Compound, Space group, Case, Functional, Remark, Energy of formation [eV]
magnesium yttrium hafnium oxide MgY2HfO6, "R3, No. 146", "neutral Y antisite on the Hf site, 40-atom cell, from the pure elements", r2SCAN, doubtful, 3.73
intermetallic Sc2Au3In, "P-3m1, No. 164", "neutral In antisite on the Sc site (next to 8 Au, 3 In and 3 Sc), 36-atom cell, from the pure elements", r2SCAN+SOC, doubtful: it includes the strain energy of another functional's geometry, 1.76
intermetallic CsKCdSn, "Amm2, No. 38", "neutral vacant K site, 32-atom cell, from the pure elements", PBEsol, -, 0.96
silver phosphide Ag8P, "I4/mmm, No. 139", "neutral P interstitial, 27-atom cell, Ag-rich", MS1, doubtful: it includes the strain energy of another functional's geometry, -0.49
Sr7In3O2, P2/m, "neutral Sr vacancy (site 4 of 4), 24-atom cell, from the pure elements", PBEsol, -, 1.30
In3Ga3Al2As8, R3m, "neutral Al-on-In antisite (site 1 of 3), 64-atom cell, from the pure elements", r2SCAN, -, -0.61
intermetallic Hf2ZrPd9, "P4/mmm, No. 123", "neutral vacant Pd site (site 4 of 4), 24-atom cell, from the pure elements", r2SCAN, -, 2.33
SnSi2N4, Cc, "neutral Sn vacancy, 28-atom cell, from the pure elements", HSE06, doubtful: it includes the strain energy of another functional's geometry, 7.39
Hg4S2SeTe, Pmm2, "neutral S interstitial, 32-atom cell, from the pure elements", r2SCAN, -, 0.61
YbRu2Ge2, I4/mmm, "neutral Yb vacancy, 25-atom cell, from the pure elements", LAK, doubtful: it includes the strain energy of another functional's geometry, 3.45
calcium palladium gold silicide Ca2Pd3AuSi4, "P-4m2, No. 115", "neutral vacant Ca site, 40-atom cell, from the pure elements", vdW-DF3-opt1, doubtful: it includes the strain energy of another functional's geometry, 3.78
IrCo6Pt, P-6m2, "neutral Pt-on-Co antisite (site 1 of 2), 24-atom cell, from the pure elements", HSE06, doubtful: it includes the strain energy of another functional's geometry, -0.25
intermetallic TaW6Al, "P4/mmm, No. 123", "neutral vacant W site (site 1 of 3), 32-atom cell, from the pure elements", PBEsol, -, 2.56
intermetallic Ru2Co3NiAl6, "Pmmm, No. 47", "neutral Ni antisite on the Al site (next to 6 Al, 4 Co, 2 Ni and 2 Ru), 24-atom cell, from the pure elements", r2SCAN, doubtful, 1.62
Al2 Ir2 Mn1 Ni1 Zr2, "P-4m2, No. 115", "neutral Al antisite on the Mn site, 32-atom cell, from the pure elements", PBEsol, -, -0.02
francium zinc telluride Fr2ZnTe2, "C2/c, No. 15", "neutral vacant Te site, 30-atom cell, from the pure elements", r2SCAN+D3(BJ)-ATM, doubtful: it includes the strain energy of another functional's geometry, 3.35